| Formula | Space group | Case | Functional | Volume [Å³/atom] |
|---|---|---|---|---|
| Ti$_{4}$Co$_{7}$Ni | P2/m | at a pressure of 10 GPa | DFT-PBEsol | 11 |
| ScCu$_{5}$ | P6/mmm | - | DFT-HSE06 | 14 |
| ordered In$_{0.25}$Al$_{0.75}$P | Amm2 | at a pressure of 1.5 GPa | DFT-PBEsol | 21 |
| BaO | P6$_{3}$/m | - | DFT (LDA) | 31 |
| Al$_{2}$SSe$_{2}$ | Cc | (010)-plane biaxial strain: -2% | DFT-PBEsol | 23 |
| LaEuPd6Au4 | Immm | - | HISS | 20 |
| ordered In$_{0.5}$Ga$_{0.5}$Sb$_{0.75}$As$_{0.25}$ | P3m1 | (0001)-plane biaxial strain: -3% | DFT (LDA) | 28 |
| Ba2SrPbS4 | P2/m | - | MS2 | 30 |